## amorphous InGaZnO4 with a low mass density of 4.75 g cm⁻³, O atom (bonded to 1 In, 1 Ga and 1 Zn; 2.67 Å from the defect) at an O vacancy (charge 0; the missing O was bonded to 1 In and 2 Ga; nearest metals Ga at 1.5 Å, In at 1.9 Å, Ga at 2.7 Å, Zn at 3.2 Å and Zn at 3.3 Å)
LAK on r2SCAN geometries results
remark: such values missed their lab check; a learned potential made the glass
NQCC C_Q for ¹⁷O: 3.34 MHz

## non-crystalline In2O3, O atom (bonded to 3 In; 2.02 Å from the defect) at an O vacancy holding two H (charge +2; as one H on metal and a hydroxyl; the missing O was bonded to 4 In; nearest metals In at 2.0 Å, In at 2.1 Å, In at 2.7 Å, In at 2.8 Å and In at 3.8 Å)
HSE06 on r2SCAN geometries results
remark: such values missed their lab check; a learned potential made the glass
NQCC C_Q for ¹⁷O: 5.12 MHz

## amorphous In-Ga-O with In:Ga = 3:1, O atom (bonded to 2 In and 1 Ga; 2.56 Å from the defect) at an O vacancy holding one H (charge +1; as H on metal; the missing O was bonded to 2 In and 2 Ga; nearest metals Ga at 2.0 Å, In at 2.1 Å, Ga at 2.3 Å, In at 2.7 Å and Ga at 3.3 Å)
r²SCAN results
remark: such values missed their lab check; a learned potential made the glass
NQCC C_Q for ¹⁷O: 5.34 MHz
ηQ: 0.10

## amorphous oxide with a metal composition of In:Ga:Zn = 1:4:1, O atom (bonded to 3 Ga and 1 Zn; 2.39 Å from the defect) at an O vacancy (charge 0; the missing O was bonded to 3 Ga; nearest metals Ga at 1.5 Å, Ga at 1.7 Å, Ga at 2.3 Å, Ga at 3.1 Å and Zn at 3.1 Å)
LAK on r2SCAN geometries results
remark: such values missed their lab check; a learned potential made the glass; the sign means little, as η is near 1
NQCC C_Q for ¹⁷O: 3.11 MHz

## amorphous oxide with a metal composition of In:Ga:Zn = 2:1:1, O atom (bonded to 2 In and 1 Ga; 3.37 Å from the defect) at an O vacancy holding two H (charge +2; as one H on metal and a hydroxyl; the missing O was bonded to 3 In; nearest metals In at 1.9 Å, In at 2.1 Å, In at 2.3 Å, In at 3.1 Å and Ga at 3.3 Å)
HSE06 on r2SCAN geometries results
remark: such values missed their lab check; a learned potential made the glass
NQCC C_Q for ¹⁷O: 4.70 MHz

## amorphous oxide with a metal composition of In:Ga:Zn = 4:1:1, O atom (neighbours Zn at 1.98 Å (which has 4 O), In at 2.10 Å (5 O), Zn at 2.12 Å (5 O), In at 2.26 Å (6 O); 3.82 Å from the defect) at interstitial H (charge -1; as H on metal; nearest metals In at 1.8 Å, In at 2.0 Å, In at 2.4 Å, In at 3.2 Å and In at 3.6 Å)
LAK on r2SCAN geometries results
remark: such values missed their lab check; a learned potential made the glass; the structure isn't a minimum in HSE06; usually not the lowest form at this charge; includes a lasting rearrangement of the glass
NQCC C_Q for ¹⁷O: 2.10 MHz
ηQ: 0.64

## amorphous Ga-Zn-O with Ga:Zn = 1:5, O atom (bonded to 4 Zn; 3.03 Å from the defect) at an O vacancy (charge 0; the missing O was bonded to 2 Ga and 1 Zn; nearest metals Ga at 1.4 Å, Ga at 1.6 Å, Zn at 1.7 Å, Zn at 3.3 Å and Zn at 3.4 Å)
HSE06 on r2SCAN geometries results
remark: such values missed their lab check; a learned potential made the glass
NQCC C_Q for ¹⁷O: 2.14 MHz